Calculated properties

compound	space group	case	theory	remark	WF [eV]
Cu8P	I4/mmm	(100) surface, 3.8 Å film	hybrid DFT (HSE06)	doubtful	3.91